Rb2TeSe3 (P21/c)
functional: r²SCAN+rVV10
magnetic moment: 0.00 μB/atom

Pb2La15Ga2Al13O48 (R3)
functional: r²SCANh
magnetic moment: 0.00 μB/atom

K3Ir6Ge5Si (Imm2)
functional: r2SCAN
magnetic moment: 0.00 μB/atom

V8O15 (C2/m)
functional: r2SCAN
magnetic moment: 0.43 μB/atom

Zr2SiAsSeS (P-4m2)
functional: r2SCAN
magnetic moment: 0.00 μB/atom

MnCoPtAl (P4/nmm)
functional: r2SCAN
magnetic moment: 1.25 μB/atom

SrYPd2 (Pmmn)
functional: r2SCAN
magnetic moment: 0.00 μB/atom

NaLu4Si8PON16 (P1)
functional: r2SCAN
magnetic moment: 0.00 μB/atom

InAl2Sb3 (P3m1)
functional: r²SCAN+rVV10
magnetic moment: 0.00 μB/atom

Li7Ag32AuF40 (P4)
functional: r2SCAN
magnetic moment: 0.00 μB/atom

PtAg3 (Pm-3m)
functional: r2SCAN
magnetic moment: 0.00 μB/atom

CsBa7Bi3Se3 (R3)
functional: r²SCAN+rVV10
magnetic moment: 0.00 μB/atom

Pd9Zn9Si2 (P2/m)
functional: r2SCAN
magnetic moment: 0.00 μB/atom

SrHf(BO3)2 (R-3)
functional: r²SCAN+rVV10
magnetic moment: 0.00 μB/atom

Ti16N17 (P-6m2)
functional: r2SCAN
magnetic moment: 0.00 μB/atom

CaGa12O19 (P63mc)
functional: HSE06
magnetic moment: 0.00 μB/atom